| Compound | Case | Method | Remark | Gain of s electrons in the atom's sphere (relative to the same atom without the defect) |
|---|---|---|---|---|
| InGaZnO4 (amorphous, quench rate = 3 K/ps) | In atom (with a share of the trapped electrons; neighbours O at 2.10, 2.25, 2.42 and 2.45 Å; nearest metal Ga at 2.66 Å; 3.48 Å from the defect) at interstitial H (charge -1; as a hydroxyl; nearest metals Ga at 2.4 Å, Zn at 2.5 Å, Zn at 2.9 Å, Zn at 2.9 Å and Ga at 3.1 Å) | DFT-r2SCAN | a learned potential made the glass; metals trap two of the electrons, and in HSE06 such forms are almost never as stable as charge +1 | 0.17 |